Simulation summary

crystal & symmetry & system & functional & remark & result \\
\hline
amorphous HfO$_{2}$ surface bearing 6.7 OH groups per nm² & - & reaction O-H* + HfCp(OMe)3 → O-Hf(C5H5)(OMe)2* + MeOH (HfCp(OMe)3 = (cyclopentadienyl)trimethoxohafnium) at a full inhibitor layer of bis(dimethylamino)dimethylsilane (bound by SiMe2(NMe2)2 + H* → SiC4H12N* + C2H7N; 1.7 per nm²), less one molecule per cell,, 1.19 nm² surface unit cell, gas-phase pressure of 10 Pa & transition-state theory on HSE06-D3(BJ)//r2SCAN+rVV10 & not checked against measurements; one patch of a glass that a learned potential made; with estimated vibrations & Arrhenius activation energy at 250 °C, relative to the adsorbed state 0.41 eV; log k (base 10, k in s⁻¹) for the surface reaction from the adsorbed state at 250 °C 9.2; log10 of the backward rate constant (s⁻¹) at 250 °C 13.0; log10 of the reactive sticking coefficient at 250 °C 0.0 \\
beta-Si$_{3}$N$_{4}$ & - & Fe atom occupying a Si lattice site (Fe$_\text{Si}$), atoms exchanged with reservoirs of the pure elements & rev-vdW-DF2 with HSE06 band edges & not checked against measurements & E$_{form}$ (E$_{F}$ at midgap) 3.72 eV; favoured charge state with the Fermi energy at the middle of the band gap -1 e \\
SiOCH, modeled as methylated amorphous SiO$_{2}$ with 2.8 Si-CH$_{3}$ and 1.4 OH per nm² & - & reaction benzaldehyde → C7H6O(CH3)* (in which the surface's Si-C bond parts, with what it took from the surface in brackets), 1.45 nm² surface unit cell, gas-phase pressure of 10 Pa & transition-state theory on rev-vdW-DF2//r2SCAN+rVV10 & this method missed its lab check on sticking probabilities; a lower, reacted state exists; one patch of a glass that a learned potential made; the slab may have a lower form; with estimated vibrations & log10 of the net turnover frequency in s⁻¹ at 150 °C, neglecting competing reactions -26.9; log10 of the net turnover frequency in s⁻¹ at 250 °C, neglecting competing reactions -22.0; log10 of the net turnover frequency in s⁻¹ at 350 °C, neglecting competing reactions -18.7; log10 of the net turnover frequency in s⁻¹ at 450 °C, neglecting competing reactions -16.3 \\
zircon-type ZrSiO$_{4}$ & - & H in an interstitial position (H$_\text{i}$), charge +1, atom: O with 1 H at 1.00 Å, 1 Si at 1.71 Å and 2 Zr at 2.32 to 2.49 Å, 1.0 Å from the defect & PBEsol ΔSCF on r2SCAN geometries & such values missed their lab check & O 1s core-level shift relative to the perfect crystal 2.61 eV \\
β-Ga$_{2}$O$_{3}$(010) slab with a fluorinated surface holding 11.6 F per nm² & - & reaction Ga(hfac)3* → Ga vacancy + Ga(hfac)3(g) at a top Ga atom (originally bonded to 3 F and 2 O), periodic surface cell, 1.37 nm² in area & HSE06-D3(BJ)//r2SCAN+rVV10 & not checked against measurements; a state may be metastable; crowded by its periodic images; the surface is metastable, as it has a lower form & desorption energy of the etching product 2.06 eV \\
InGaZnO$_{4}$ & No. 10 & complex of an O monovacancy and a Ga-on-Zn antisite defect (V$_\text{O}$–Ga$_\text{Zn}$), with an ordered cation distribution, O site with local environment 2 Ga + 2 Zn, mean neighbour distance 1.99 Å, net spin moment 1 μB when the charge is +2 and 0 μB when it is +1, in a metastable geometry when it is +2 & r2SCAN meta-GGA & one charge is never the lowest (negative U); the pair isn't bound at some charges; such barriers missed their lab check, and real ones can be far lower & activation barrier for capture of an electron at charge +2, Marcus model 0.00 eV; E$_{b}$,p (classical, CC diagram, q = +1 before capture) 0.05 eV; ΔE$_{b}$ for h⁺ capture (Marcus), initial charge state +1 0.03 eV \\
reaction CH$_{3}$C(C)C(CH$_{3}$)CO* + O* → CH$_{2}$C(C)C(CH$_{3}$)CO* + OH* on the Ru(10$\bar{1}$5) surface & - & - & optB88-vdW//rev-vdW-DF2 & not checked against measurements & surface reaction energy ΔE, each adsorbate in its own cell -0.13 eV \\
gaseous AuCl & - & name: gold monochloride & ωB97M-V//ωB97X-D3(BJ) & - & Cl 3p character of the orbital vacated on vertical ionization 81 %; Au 5d character of the orbital vacated on vertical ionization 18 %; r$_{rms}$ of the orbital vacated on vertical ionisation 1.5 angstrom \\
vanadium- and nitrogen-doped tetragonal Hf$_{0.5}$Zr$_{0.5}$O$_{2}$ (space group P42/nmc) with V on 12.5% of the cation sites and N on 6.25% of the anion sites & - & unstressed, disorder represented by a single Hf$_{14}$Zr$_{14}$V$_{4}$O$_{60}$N$_{4}$ quasirandom cell & HSE06 hybrid DFT & not checked against measurements; the tetragonal cell is distorted, and is tetragonal only on average & calculated VBM–CBM gap (counting any defect levels) 3.8 eV \\
bare Mo(110) & - & ordered monolayer of the alcohol C18H38O (R-OH → RO* + ½ H2, R = octadecyl), 4.77 molecules per nm², 1 per cell & rev-vdW-DF2 & this kind of calculation missed its lab check & coating thickness t (highest atom of the surface before coating to highest atom of the monolayer, H ignored) 20.7 angstrom \\
(0001) slab in vacuum with 10 cation layers cleaved from bulk wurtzite AlN (space group P6_3mc) & - & (2×2) cell, OH⁻(ads) on the (+) face, H⁺(ads) on the (−) face, 3 of each per 33 Å² & one-shot HSE06 on r2SCAN+rVV10 orbitals and geometries & not checked against measurements; sensitive to the arrangement of H; the k-mesh can miss a band edge & electron affinity from the bulk CBM at the positive polar surface 1.40 eV; E$_{ea}$ relative to the bulk conduction-band edge (negatively polarised face) -1.34 eV \\
anatase (TiO$_{2}$) & - & P atom occupying an O lattice site (P$_\text{O}$), growth conditions chosen to minimise the dopant's formation energy, chemical potentials of -0.02 eV (P) and -3.69 eV (O) referenced to the elements & r2SCAN with HSE06 band edges & not checked against measurements & formation energy at the VBM for charge state +5 -13.89 eV; formation energy at the VBM for charge state +3 -6.91 eV; formation energy at the VBM for charge state +1 -0.12 eV; formation energy at the VBM for charge state -1 6.53 eV \\
O interstitial at the asymmetric Σ75 (3 $\bar{4}$ 0)/(2 $\bar{1}$1 10) grain boundary in fcc Cu (misorientation 52.2°) & - & site ranked 87 of 96 by stability with a machine-learned interatomic potential (1 = most stable), 1.04 solute atoms/nm² & RPBE & not checked against measurements & ΔE$_{seg}$ (reference: solute at its most stable site in bulk Cu, negative = favourable) -0.19 eV \\
H-terminated Ge(110) except at the reaction site & - & reaction SiH2Cl2(g) → SiH2Cl* + Cl* (dissociative adsorption) at two bonded surface atoms (bare Ge and bare Ge), slab model with a 1.36 nm² lateral cell & rev-vdW-DF2//r2SCAN+rVV10 & r2SCAN+rVV10 missed its lab check on barriers & E$_{a}$ from the adsorbed state 0.54 eV; ΔE$_{TS}$ with reactants at infinite separation as reference 0.23 eV; ΔE‡_rev 1.45 eV; overall reaction barrier, maximum energy rise from any state to a subsequent state 0.54 eV \\
Li and Ga co-doped wurtzite ZnO (4.17% and 4.17% of cation sites, respectively) & - & stress-free, single Zn$_{44}$Li$_{2}$Ga$_{2}$O$_{48}$ special quasirandom structure, lowest-barrier path found without constraints for polarization reversal in 48 formula units & r2SCAN+rVV10 & not checked against measurements & ferroelectric switching barrier 62.1 meV per formula unit \\
dissociation of adsorbed AlH(N(CH$_{3}$)$_{3}$) into adsorbed AlH and adsorbed N(CH$_{3}$)$_{3}$ on Co(0001) & - & - & r2SCAN+rVV10//rev-vdW-DF2 & this method puts whole depositions too far uphill & surface reaction energy ΔE, each adsorbate in its own cell 0.15 eV \\
Ag2ScAl & Fm-3m & - & r2SCAN meta-GGA & not checked against measurements & closed electron pocket share of the Fermi surface area 41 %; relative Fermi surface area of closed hole-like pockets 59 % \\
gaseous AlCl2(SMe)⁻ & - & doublet, anion of: dichloro(methanethiolato)aluminium & ωB97X-D3(BJ) & - & q$_{Hirshfeld}$(Al) 0.09 e; Hirshfeld charge per Cl atom -0.36 e; Hirshfeld charge on the methanethiolato ligand -0.37 e; spin population (Hirshfeld) of the aluminum atom 0.73; lowest Hirshfeld spin population among the chlorine atoms 0.07; maximum Hirshfeld spin population ρ$_{s}$(Cl) 0.08 \\
amorphous indium gallium zinc oxide with an atomic ratio of In:Ga:Zn = 1:3:2 & - & O atom (bonded to 1 In and 2 Ga; 3.97 Å from the defect) at an O vacancy (charge +2; the missing O was bonded to 2 In and 2 Zn; nearest metals In at 2.0 Å, In at 2.2 Å, Zn at 2.7 Å, Zn at 3.2 Å and Zn at 3.7 Å) & HSE06 on r2SCAN geometries & such values missed their lab check; a learned potential made the glass & ¹⁷O QCC (C_Q) 2.26 MHz \\
amorphous SiBCN containing 8 atomic percent hydrogen (modeled as Si$_{28}$B$_{24}$N$_{54}$C$_{8}$H$_{10}$) & - & one H2O molecule, in the ring of 4 Si, 5 B and 9 N atoms forming one cell's bottleneck, centered 1.78 Å from the closest atom of the undeformed glass, with a closest contact of 1.86 Å between O and H & rev-vdW-DF2 on r2SCAN+rVV10 geometries & not checked against measurements; the glass is a bond-switching model; for the intact gas, which may also react with the glass; a lower path may be missing & permeation energy barrier ΔE$_{perm}$ (top of the easiest pathway through the glass, with the free gas as zero) -0.06 eV; activation energy for diffusion, from the most stable site to the top of the easiest path through the glass 0.78 eV \\
4H-SiC & No. 186 & Ge atom occupying a Si lattice site (Ge$_\text{Si}$), polytype 4H, site Si_h, charge state 0, N$_{def}$ = 1E20 cm^-3 & PBEsol (partly with r2SCAN force constants) + T-matrix and Boltzmann transport & the same calculation in r2SCAN missed its lab check & average phonon-defect scattering rate at 2 THz due to the mass difference only 0.24 ns⁻¹; average phonon-defect scattering rate at 3 THz due to the mass difference only 1.5 ns⁻¹; average phonon-defect scattering rate at 4 THz due to the mass difference only 7.2 ns⁻¹; average phonon-defect scattering rate at 6 THz due to the mass difference only 140 ns⁻¹; average phonon-defect scattering rate at 8 THz due to the mass difference only 91 ns⁻¹; average phonon-defect scattering rate at 12 THz due to the mass difference only 51 ns⁻¹ \\
reaction Ti(HN(CH3)2)Cp(NH)* → TiCp(NH)* + HN(CH3)2* on N/Ti-terminated TiN(100) & - & - & harmonic transition-state theory on rev-vdW-DF2 & this method missed its lab check on barriers; no saddle, as the path falls straight to the products & log10 of the forward rate constant in s⁻¹ at 200 °C 10.1; log10 of the forward rate constant in s⁻¹ at 300 °C 10.7; log10 of the forward rate constant in s⁻¹ at 400 °C 11.2; log₁₀(k_−1/s⁻¹), reverse step, per site with θ = 1 for each reacting adsorbate, T = 300 °C 8.8 \\
Σ9 (110) twist grain boundary in bcc W & - & - & RPBE & not checked against measurements & separation work 4.77 J m-2 \\
transition state of the gas-phase reaction Ru(C2H5)Cp(CO)2 + SiCl(OSiH3)3 → RuCpCl(CO)2 + Si(OSiH3)3(CH2CH3) & - & singlet path, step 2 of 2; second reactant: a molecular model of a chloride; surface modeled: silica & ωB97X-D3(BJ) & - & Si-C bond distance (bond that forms during the reaction) 1.88 angstrom; silicon-carbon bond order from Mayer analysis for the bond that the reaction forms 1.02 \\